Simulation summary

bixbyite indium(III) oxide, Ca replacing In (Ca$_{\mathrm{In}}$), 6-coordinate In site, mean In–O bond length 2.18 Å, spin-only moments 1 μB (charge 0) and 0 μB (charge -1) / DD-r²SCAN (remark: the same atoms are lower as another defect; such values missed their lab check) / effective phonon energy (charge 0, along the 0/-1 configuration coordinate) 25 meV / relaxation energy (charge -1, from the geometry of charge 0) 1.37 eV / Huang Rhys factor (charge -1, from the geometry of charge 0) 39 / effective phonon energy (charge -1, along the 0/-1 configuration coordinate) 32 meV / emission width at 0 K (electron capture at charge 0) 0.52 eV
monoclinic HfO2 (P21/c), Sr on Hf's site next to interstitial Li, net spin 1 μB at charge 0 and 0 μB at charge -1, in a metastable form at charge -1 / DD-r²SCAN (remark: one charge is never the lowest (negative U); such values missed their lab check) / effective phonon energy (charge 0, along the 0/-1 configuration coordinate) 23 meV / relaxation energy (charge -1, from the geometry of charge 0) 1.70 eV / Huang Rhys factor (charge -1, from the geometry of charge 0) 62 / effective phonon energy (charge -1, along the 0/-1 configuration coordinate) 24 meV / emission width at 0 K (electron capture at charge 0) 0.57 eV
C-type yttria, N replacing O (N$_{\mathrm{O}}$), total magnetic moment 2 μB for q = +3 and 1 μB for q = +2 / r²SCAN (remark: it has rearranged away from the named sites; one charge is never the lowest (negative U); such values missed their lab check) / effective phonon energy (charge +3, along the +3/+2 configuration coordinate) 36 meV / relaxation energy (charge +2, from the geometry of charge +3) 1.18 eV / Huang Rhys factor (charge +2, from the geometry of charge +3) 29 / effective phonon energy (charge +2, along the +3/+2 configuration coordinate) 36 meV / emission width at 0 K (electron capture at charge +3) 0.55 eV
anatase titania, Ge replacing Ti (Ge$_{\mathrm{Ti}}$), total magnetic moment 1 μB for q = +1 and 0 μB for q = 0 / r²SCAN (remark: one charge would lose its carrier to a band; such values missed their lab check) / effective phonon energy (charge +1, along the +1/0 configuration coordinate) 31 meV / relaxation energy (charge 0, from the geometry of charge +1) 1.03 eV / Huang Rhys factor (charge 0, from the geometry of charge +1) 19 / effective phonon energy (charge 0, along the +1/0 configuration coordinate) 47 meV / emission width at 0 K (electron capture at charge +1) 0.62 eV